Compound & Space group & Case & Method & Result \\
\hline
BaIrRhO$_6$ & P312, trigonal & [0001] axis strained uniaxially by -0.5% & PBEsol+DMFT & largest persistent d-electron local moment in the paramagnet 0.052 Bohr magnetons; maximum instantaneous local moment of a d shell 1.276 Bohr magnetons; quasiparticle mass renormalization 1.012 \\
3R-NbS$_2$ & - & (0001)-plane biaxial strain: +0.5% & PBEsol+DMFT & largest persistent d-electron local moment in the paramagnet 0.262 Bohr magnetons; maximum instantaneous local moment of a d shell 1.691 Bohr magnetons; quasiparticle mass renormalization 1.188 \\
NaMnO$_2$ & P2/c, monoclinic & - & PBEsol+DMFT & largest persistent d-electron local moment in the paramagnet 3.885 Bohr magnetons; maximum instantaneous local moment of a d shell 3.966 Bohr magnetons \\
Ni$_2$Ga$_2$Sn & P$\bar{3}$m1, trigonal & - & PBEsol+DMFT & largest persistent d-electron local moment in the paramagnet 0.014 Bohr magnetons; maximum instantaneous local moment of a d shell 0.952 Bohr magnetons; quasiparticle mass renormalization 1.122 \\
TiSiC$_2$ & P$\bar{4}$m2, tetragonal & [110] axis strained uniaxially by -1.5% & PBEsol+DMFT & largest persistent d-electron local moment in the paramagnet 0.035 Bohr magnetons; maximum instantaneous local moment of a d shell 1.442 Bohr magnetons \\
Zr2Co2Ag & Immm & -0.75% biaxial strain in the (001) plane & PBEsol+DMFT & largest persistent d-electron local moment in the paramagnet 0.233 Bohr magnetons; maximum instantaneous local moment of a d shell 1.454 Bohr magnetons; quasiparticle mass renormalization 1.284 \\
Nb$_2$Pb & I4/mmm, tetragonal & - & PBEsol+DMFT & largest persistent d-electron local moment in the paramagnet 0.049 Bohr magnetons; maximum instantaneous local moment of a d shell 1.752 Bohr magnetons; quasiparticle mass renormalization 1.119 \\
NiTeSe$_4$ & P$\bar{1}$, triclinic & - & PBEsol+DMFT & largest persistent d-electron local moment in the paramagnet 0.185 Bohr magnetons; maximum instantaneous local moment of a d shell 1.109 Bohr magnetons; quasiparticle mass renormalization 1.161 \\
Ni$_5$In & P$\bar{6}$2m, hexagonal & in the unit cell of Cu$_5$In & PBEsol+DMFT & largest persistent d-electron local moment in the paramagnet 0.310 Bohr magnetons; maximum instantaneous local moment of a d shell 1.031 Bohr magnetons; quasiparticle mass renormalization 2.299 \\
CrMo3Ru2 & R-3m & - & PBEsol+DMFT & largest persistent d-electron local moment in the paramagnet 0.221 Bohr magnetons; maximum instantaneous local moment of a d shell 1.941 Bohr magnetons; quasiparticle mass renormalization 1.209 \\
NaFeO$_3$ & R$\bar{3}$c, rhombohedral & in the unit cell of NaRuO$_3$ & PBEsol+DMFT & largest persistent d-electron local moment in the paramagnet 2.949 Bohr magnetons; maximum instantaneous local moment of a d shell 3.218 Bohr magnetons \\
RuSn2 & I4/mcm & -1% biaxial strain in the (110) plane & PBEsol+DMFT & largest persistent d-electron local moment in the paramagnet 0.125 Bohr magnetons; maximum instantaneous local moment of a d shell 1.453 Bohr magnetons; quasiparticle mass renormalization 1.138 \\
Hf$_2$Ta$_3$VC$_6$ & P3m1, trigonal & - & PBEsol+DMFT & largest persistent d-electron local moment in the paramagnet 0.200 Bohr magnetons; maximum instantaneous local moment of a d shell 1.765 Bohr magnetons; quasiparticle mass renormalization 1.086 \\
YCuMnGe2 & I-4m2 & - & PBEsol+DMFT & largest persistent d-electron local moment in the paramagnet 2.883 Bohr magnetons; maximum instantaneous local moment of a d shell 3.175 Bohr magnetons \\
half-Heusler TaRhSn & - & - & PBEsol+DMFT & largest persistent d-electron local moment in the paramagnet 0.000 Bohr magnetons; maximum instantaneous local moment of a d shell 1.210 Bohr magnetons \\
WRu$_2$Ni & P4/mmm, tetragonal & [001] axis strained uniaxially by -2% & PBEsol+DMFT & largest persistent d-electron local moment in the paramagnet 0.078 Bohr magnetons; maximum instantaneous local moment of a d shell 1.525 Bohr magnetons; quasiparticle mass renormalization 1.218 \\
Nb$_4$SiCN$_2$ & Pmm2, orthorhombic & - & PBEsol+DMFT & largest persistent d-electron local moment in the paramagnet 0.098 Bohr magnetons; maximum instantaneous local moment of a d shell 1.675 Bohr magnetons; quasiparticle mass renormalization 1.079 \\
ScNiF$_6$ & R$\bar{3}$, rhombohedral & P = 3 GPa & PBEsol+DMFT & largest persistent d-electron local moment in the paramagnet 2.807 Bohr magnetons; maximum instantaneous local moment of a d shell 2.837 Bohr magnetons \\
MgRuAl & Pmmm, orthorhombic & - & PBEsol+DMFT & largest persistent d-electron local moment in the paramagnet 0.221 Bohr magnetons; maximum instantaneous local moment of a d shell 1.343 Bohr magnetons; quasiparticle mass renormalization 1.367 \\
Hf3TiCN3 & P4mm & - & PBEsol+DMFT & largest persistent d-electron local moment in the paramagnet 0.123 Bohr magnetons; maximum instantaneous local moment of a d shell 1.453 Bohr magnetons; quasiparticle mass renormalization 1.089 \\
LiNbO$_2$ & P6$_3$/mmc, hexagonal & (11$\bar{2}$0)-plane biaxial strain: +0.8% & PBEsol+DMFT & largest persistent d-electron local moment in the paramagnet 0.033 Bohr magnetons; maximum instantaneous local moment of a d shell 1.512 Bohr magnetons \\
Nb10SnPb & C2/m & - & PBEsol+DMFT & largest persistent d-electron local moment in the paramagnet 0.135 Bohr magnetons; maximum instantaneous local moment of a d shell 1.752 Bohr magnetons; quasiparticle mass renormalization 1.115 \\
Co7Ag & Fm-3m & on the lattice of Co7Cu & PBEsol+DMFT & largest persistent d-electron local moment in the paramagnet 0.865 Bohr magnetons; maximum instantaneous local moment of a d shell 1.634 Bohr magnetons; quasiparticle mass renormalization 2.536 \\
V$_6$N & P$\bar{3}$1m, trigonal & in the unit cell of Mn$_6$N & PBEsol+DMFT & largest persistent d-electron local moment in the paramagnet 0.201 Bohr magnetons; maximum instantaneous local moment of a d shell 1.818 Bohr magnetons; quasiparticle mass renormalization 1.268 \\